According to ωB97M-V/SMD//B3LYP-D4 with no outer waters, [PtCl(OH)(H₂O)₂] in aqueous solution (SP-4 geometry, singlet spin state) has an intrinsic atomic orbital partial charge on platinum of 0.78 e, a Cl ligand charge (IAO) of -0.56 e, an average intrinsic atomic orbital (IAO) charge per coordinated water molecule of 0.19 e, an IAO partial charge of the OH ligand of -0.59 e and a charge of the most positive hydrogen atom in the intrinsic atomic orbital basis of 0.448 e. According to ωB97M-V/SMD//B3LYP-D4 with no outer waters, [PtCl₂(OH)₃(H₂O)]⁻(aq) (octahedral structure, 2S + 1 = 1) has an intrinsic atomic orbital partial charge on platinum of 1.55 e, a mean IAO ligand charge ⟨q(Cl)⟩ of -0.59 e, a q_IAO(H2O ligand) of 0.19 e, a mean q_IAO per OH ligand of -0.52 e and a charge of the most positive hydrogen atom in the intrinsic atomic orbital basis of 0.442 e. At the ωB97M-V/SMD//B3LYP-D4 with no outer waters level, [Pt(C₂O₄)(H₂O)₂] in aqueous solution (square planar, singlet, ligand bound by 2 carboxyl O; ligand, in any protonation state: oxalate) shows an intrinsic atomic orbital partial charge on platinum of 0.92 e, an intrinsic atomic orbital charge on the oxalate ligand of -1.35 e, an average intrinsic atomic orbital (IAO) charge per coordinated water molecule of 0.22 e and a charge of the most positive hydrogen atom in the intrinsic atomic orbital basis of 0.453 e. According to ωB97M-V/SMD//B3LYP-D4 with no outer waters, [Pt(NO₃)(H₂O)₃]+ in water (square planar, singlet, ligand bound by 1 O; ligand, in any protonation state: nitrate) has an intrinsic atomic orbital partial charge on platinum of 0.96 e, an IAO charge on the NO₃ ligand of -0.65 e, an average intrinsic atomic orbital (IAO) charge per coordinated water molecule of 0.23 e and a charge of the most positive hydrogen atom in the intrinsic atomic orbital basis of 0.459 e.